HSE06 predicts that a substitutional Cl impurity in C (carbon) [Fd3̄m, #227] (charge +2, spin 1/2, about C3v symmetry, nucleus: C with 4 C at 1.48 to 1.55 Å, 1.48 Å from the atom with the most spin, mean of 3 alike) has a ¹³C hyperfine tensor eigenvalue with the smallest absolute value of -19.1 MHz, an A(¹³C) principal value (second largest in magnitude) of -20.9 MHz, a ¹³C hyperfine principal value Azz (largest in magnitude) of -22.7 MHz and a core contribution to A_iso(¹³C) of 2.67 MHz.